Simulation summary

Mn3AlC (No. 221) (in the ferromagnetic phase) was studied in rSCAN, where its total magnetic moment per atom equals 1.25 μB per atom. As measured, Mn3AlC (Pm-3m) has a saturation moment per atom of 0.756 μB.